r²SCAN predicts that SrLaNiRuO<sub>6</sub> [Pc] has a shear modulus of elasticity of 71 GPa and a modulus of elasticity in tension of 186 GPa.
r²SCAN predicts that CaRh6GeP3 [P-6m2] has a shear modulus of elasticity of 60 GPa and a modulus of elasticity in tension of 163 GPa.
r²SCAN predicts that ordered Hf<sub>0.5</sub>Zr<sub>0.5</sub>Ge<sub>2</sub> [Amm2] has a shear modulus of elasticity of 78 GPa and a modulus of elasticity in tension of 191 GPa.
r²SCAN gives Ti8Rh7Al15 [Imm2] a shear modulus of elasticity of 94 GPa and a modulus of elasticity in tension of 236 GPa.
r²SCAN predicts that Sr<sub>7</sub>GaTi<sub>6</sub>Ir<sub>2</sub>O<sub>24</sub> [P1] has a shear modulus of elasticity of 89 GPa and a modulus of elasticity in tension of 227 GPa.
r2SCAN+U predicts that RaV<sub>4</sub>O<sub>10</sub> [P-1] has a shear modulus of elasticity of 41 GPa and a modulus of elasticity in tension of 107 GPa.
r²SCAN gives La2MgNi2 [P4/mbm] a shear modulus of elasticity of 21 GPa and a modulus of elasticity in tension of 57 GPa.
r2SCAN+rVV10 gives P<sub>4</sub>O<sub>7</sub>S [P-1] a shear modulus of elasticity of 7 GPa and a modulus of elasticity in tension of 19 GPa.
r²SCAN gives CaTi<sub>2</sub>O<sub>5</sub> [Pbam] a shear modulus of elasticity of 69 GPa and a modulus of elasticity in tension of 179 GPa.
r²SCAN predicts that Ti5TaC3 [C2/m] has a shear modulus of elasticity of 55 GPa and a modulus of elasticity in tension of 149 GPa.
r²SCAN gives Nd<sub>2</sub>Co<sub>2</sub>Ga [Immm] a shear modulus of elasticity of 25 GPa and a modulus of elasticity in tension of 67 GPa.
r²SCAN gives Ca<sub>2</sub>CuGe [Amm2] a shear modulus of elasticity of 26 GPa and a modulus of elasticity in tension of 66 GPa.